Computed values

Crystal & Symmetry & Theory & Result \\
\hline
tetragonal CrFeNi2 & No. 123 & r2SCAN & stiffness coefficient c11 233 GPa; stiffness coefficient c12 138 GPa; stiffness coefficient c13 141 GPa; stiffness coefficient c33 281 GPa; stiffness coefficient c44 144 GPa; stiffness coefficient c66 125 GPa \\
orthorhombic Fe5Si3 & No. 65 & r2SCAN & stiffness coefficient c11 399 GPa; stiffness coefficient c12 158 GPa; stiffness coefficient c13 182 GPa; stiffness coefficient c22 460 GPa; stiffness coefficient c23 123 GPa; stiffness coefficient c33 479 GPa \\
SrCu(SeO3)2 & C2/c & r2SCAN & stiffness coefficient c46 -11.7 GPa \\
SrAgBiSe3 & P21/m & r2SCAN+rVV10 & stiffness coefficient c44 17.9 GPa; stiffness coefficient c55 18.3 GPa; stiffness coefficient c66 39.1 GPa; stiffness coefficient c15 -5.0 GPa; stiffness coefficient c25 -0.4 GPa; stiffness coefficient c35 -1.7 GPa \\
C15H14O3 & Pc & r2SCAN+rVV10 & stiffness coefficient c11 53.3 GPa; stiffness coefficient c12 5.1 GPa; stiffness coefficient c13 12.8 GPa; stiffness coefficient c22 17.2 GPa; stiffness coefficient c23 8.9 GPa; stiffness coefficient c33 24.7 GPa \\
monoclinic Ti5Nb2Mo2 & No. 12 & r2SCAN & stiffness coefficient c11 209 GPa; stiffness coefficient c12 104 GPa; stiffness coefficient c13 107 GPa; stiffness coefficient c22 221 GPa; stiffness coefficient c23 119 GPa; stiffness coefficient c33 221 GPa \\
tetragonal FeCoAl2 & No. 123 & r2SCAN & stiffness coefficient c11 300 GPa; stiffness coefficient c12 22.1 GPa; stiffness coefficient c13 73.3 GPa; stiffness coefficient c33 205 GPa; stiffness coefficient c44 140 GPa; stiffness coefficient c66 71.0 GPa \\
hexagonal Mg6NiAg2 & No. 189 & r2SCAN & stiffness coefficient c11 92.8 GPa; stiffness coefficient c12 48.8 GPa; stiffness coefficient c13 46.1 GPa; stiffness coefficient c33 69.3 GPa; stiffness coefficient c44 35.6 GPa \\
monoclinic Sr2CoN2 & No. 12 & r2SCAN & stiffness coefficient c44 19.8 GPa; stiffness coefficient c55 23.2 GPa; stiffness coefficient c66 23.5 GPa; stiffness coefficient c15 8.0 GPa; stiffness coefficient c25 -4.4 GPa; stiffness coefficient c35 19.1 GPa \\
rhombohedral BaMg(SeO4)2 & No. 148 & r2SCAN & stiffness coefficient c15 -1.1 GPa \\
orthorhombic TbIrGe & No. 62 & r2SCAN & stiffness coefficient c11 228 GPa; stiffness coefficient c12 74.9 GPa; stiffness coefficient c13 112 GPa; stiffness coefficient c22 241 GPa; stiffness coefficient c23 129 GPa; stiffness coefficient c33 207 GPa \\
monoclinic CsInSb & No. 12 & r2SCAN+rVV10 & stiffness coefficient c44 16.3 GPa; stiffness coefficient c55 15.1 GPa; stiffness coefficient c66 15.7 GPa; stiffness coefficient c15 -8.3 GPa; stiffness coefficient c25 3.4 GPa; stiffness coefficient c35 -2.0 GPa \\